Calculated properties

| Crystal | Space group | Functional | Result |
|---|---|---|---|
| CaFeO5Sb | C2/c, #15 | r²SCAN+U | mean atomic volume 13.1 Å³ per atom |
| C4H12AlF5N10 | Fdd2, #43 | r²SCAN with spin–orbit coupling | spin splitting of the valence band 0.00 meV; conduction band spin-splitting energy 0.00 meV |
| Al3CuNb3Si2 | P-62m, #189 | DFT-r2SCAN | Si 3p electron count per atom (filled states) 2.8; DOS-weighted average of E − EF over occupied Si 3p states -4.40 eV |
| Co2MgO8V2 | C2/m, #12 | r²SCAN+U | elastic modulus c11 235 GPa; elastic modulus c12 98.7 GPa; elastic modulus c13 90.9 GPa; elastic modulus c22 204 GPa; elastic modulus c23 86.0 GPa; elastic modulus c33 223 GPa |
| AlFe2Mn | F-43m, #216 | DFT-r2SCAN | logarithmic derivative of the magnetic moment with respect to volume 0.53; B 152 GPa |
| As3RbSn3 | Pnma, #62 | DFT-HSE06 | calculated min. direct gap 1.18 eV; calculated energy gap including spin-orbit interaction 0.98 eV; calculated smallest same-k valence-to-conduction gap with SOC 1.17 eV |
| CoFr3O3 | P21/m, #11 | r²SCAN+U+rVV10 shifted to the HSE06 gap | index of refraction along b at a wavelength of 589 nm 1.84; refractive index (589 nm, 36° from c) 1.96; index of refraction at 589 nm along a principal axis tilted 47° from a 2.02 |
| In2RhZr | Cmcm, #63 | DFT-r2SCAN | Bader volume averaged over Zr sites 16.2 Å^3; Bader volume averaged over Rh sites 21.4 Å^3; Bader volume averaged over In sites 21.3 Å^3 |